{"formula": "cubic HgV3", "sg": "No. 223", "xc": "SevenNet-0 (machine-learned potential)", "average volume per atom [Å³/atom]": 15.6}
{"formula": "cubic spinel Ge3N4", "case": "+3% uniaxial deformation along [111], cell otherwise fixed", "xc": "MN15", "theoretical bandgap energy [eV]": 4.88}